Calculated properties

otherwise H-covered Si(001)-2×1, with its top two layers of Ge, reaction Cl* + H* → HCl(g) (recombinative desorption) at the two atoms of one dimer (Ge-Cl and Ge-H), surface supercell of 2.36 nm² by transition-state theory on HSE06-D3(BJ)//r²SCAN+rVV10 with a ωB97M-V cluster correction (remark: r2SCAN+rVV10 missed its lab check on barriers; the products lie above the transition state) -> log10 of the rate constant of crossing the barrier in s⁻¹ (400 °C) -1.5, log10 of the rate constant of crossing the barrier in s⁻¹ (600 °C) 1.9, log10 of the rate constant of crossing the barrier in s⁻¹ (800 °C) 4.0, log10 of the rate constant of crossing the barrier in s⁻¹ (1000 °C) 5.5